Simulation summary

r2SCAN + SOC run on RbOH [Cmc21], electrons finished: Seebeck coefficient at 300 K (doping 1e+18 per cm³) = -380 μV/K, Seebeck coefficient at 300 K (doping 1e+19 per cm³) = -191 μV/K, Seebeck coefficient at 300 K (doping 1e+20 per cm³) = -57 μV/K
HSE06 + SOC run on orthorhombic Sr2TaN3 [Cmc21], valence-band holes finished: Seebeck coefficient at 300 K (doping 1e+18 per cm³) = 692 μV/K, Seebeck coefficient at 300 K (doping 1e+19 per cm³) = 494 μV/K, Seebeck coefficient at 300 K (doping 1e+20 per cm³) = 300 μV/K, Seebeck coefficient at 300 K (doping 1e+21 per cm³) = 137 μV/K
r2SCAN + SOC run on monoclinic Nd(OH)2Cl [P21/m], valence-band holes finished: Seebeck coefficient at 300 K (doping 1e+18 per cm³) = 563 μV/K, Seebeck coefficient at 300 K (doping 1e+19 per cm³) = 367 μV/K, Seebeck coefficient at 300 K (doping 1e+20 per cm³) = 196 μV/K, Seebeck coefficient at 300 K (doping 1e+21 per cm³) = 103 μV/K
HSE06 + SOC run on B-V2O5 [C2/c], valence-band holes finished: Seebeck coefficient at 300 K (doping 1e+18 per cm³) = 629 μV/K, Seebeck coefficient at 300 K (doping 1e+19 per cm³) = 431 μV/K, Seebeck coefficient at 300 K (doping 1e+20 per cm³) = 238 μV/K, Seebeck coefficient at 300 K (doping 1e+21 per cm³) = 79 μV/K